Computed values

gaseous MgI was studied in PBE0-D3(BJ), where its Mg-L bond length (L bound through I) equals 2.589 Å, its q(Mg) of the central atom, IAO equals 0.81 e and its QTAIM charge on the central Mg equals 0.82 e.